DFT results

1. cobalt nickel silicide Co3NiSi8 [Cmmm], ε_biax = +2% in the (010) plane: PBE maximum distance from Si to its first-shell neighbors 2.369 Å, strain along the (010) plane normal -2.253 %